Computed values

* RbCu₂H₃Se₂O₁₀ (#12): r²SCAN+U mean atoms-in-molecules (AIM) charge on Rb 0.90 e, mean atoms-in-molecules (AIM) charge on Cu 1.33 e, mean atoms-in-molecules (AIM) charge on H 0.63 e, mean atoms-in-molecules (AIM) charge on Se 2.97 e, mean atoms-in-molecules (AIM) charge on O -1.14 e